First-principles data

## reaction Ru(tmm)(CO)3* + O* → Ru(CH2C(CH)CH2)(CO)3* + OH* on Ru(10-15), tmm: trimethylenemethane
harmonic transition-state theory on rev-vdW-DF2 results
remark: this method missed its lab check on barriers; a lower path, on which other bonds change too, may exist; only an estimate, as no saddle converged
log10 of the forward rate coefficient in s⁻¹ per surface site at 200 °C, for unit coverages of the reactants: -2.6
log10 of the forward rate coefficient in s⁻¹ per surface site at 300 °C, for unit coverages of the reactants: 0.2
log10 of the forward rate coefficient in s⁻¹ per surface site at 400 °C, for unit coverages of the reactants: 2.1
log₁₀(k_−1/s⁻¹), reverse step, per site with θ = 1 for each reacting adsorbate, T = 300 °C: -3.0